DFT results

LiNaAg2O2 [C2/c] was studied in DFT-PBE (remark: doubtful: the cell and its end members may not have kept one structure), where its alloy formation enthalpy from the Ibam parent compounds LiAg3O2 and LiNa3O2 equals -86.84 meV atom⁻¹.